DFT results

When monoclinic Al3S4Cl (C2) is calculated with r2SCAN, the theoretical density is 2.15 g/cc, the E_hull (compound itself excluded from the hull) is 95 meV/atom and the cohesive energy is 4.23 eV/atom.
We ran r2SCAN on CaTiO3 (R3c) and found that its theoretical density is 3.98 g/cc, its E_hull (compound itself excluded from the hull) is 10 meV/atom and its cohesive energy is 6.50 eV/atom. When CaTiO3 (perovskite, Pnma) is measured, the density is 3.98 g/cm³.